| formula | space group | method | result |
|---|---|---|---|
| Yb4(AsO2)2(AsO3)(AsO4) | P1 | r2SCAN meta-GGA | mean Bader charge (Yb) 1.95 e; mean Bader charge (As) 1.63 e; mean Bader charge (O) -1.30 e |
| Sc2HfZrP4 | P2/m | r2SCAN meta-GGA | mean Bader charge (Sc) 1.66 e; mean Bader charge (Hf) 1.87 e; mean Bader charge (Zr) 1.80 e; mean Bader charge (P) -1.75 e |